Crystal; Space group; System; Functional; Remark; Result
trigonal CaIO6Tl; P312; at the lattice parameters of BaTlO6I; LDA; doubtful; "mean electronic relative permittivity 3.850; long-wavelength refractive index (mean over directions) 1.962"
tetragonal Br5HfIRb2; I4mm; shear strain of +1.5% between the [110] and [001] directions; PBEsol; -; "mean electronic relative permittivity 3.669; long-wavelength refractive index (mean over directions) 1.915"
orthorhombic Ba3GeO2S3; Cmm2; -; PBEsol; -; "mean electronic relative permittivity 4.698; long-wavelength refractive index (mean over directions) 2.167"
tetragonal Cd3PbS4; I-42m; -; PBEsol; -; "mean electronic relative permittivity 6.492; long-wavelength refractive index (mean over directions) 2.548"
rhombohedral C4Ca3MgN8; R-3m; -; PBEsol; -; "mean electronic relative permittivity 3.458; mean lattice thermal conductivity at 300 K 8.580 W/(m K); lattice thermal conductivity across the c axis at 300 K 8.178 W/(m K); lattice thermal conductivity along the c axis at 300 K 9.383 W/(m K); mean lattice thermal conductivity at 300 K with a single isotope of each element 8.647 W/(m K); long-wavelength refractive index (mean over directions) 1.860"
tetragonal Cd2InNaS4; I-42m; -; HLE16; -; "mean electronic relative permittivity 3.952; long-wavelength refractive index (mean over directions) 1.988"
orthorhombic GaInN4Sc2; Amm2; -; r2SCAN; -; "mean electronic relative permittivity 6.226; long-wavelength refractive index (mean over directions) 2.495"
YGaN2; P2/m; -; PBEsol; doubtful; "mean electronic relative permittivity 9.916; long-wavelength refractive index (mean over directions) 3.149"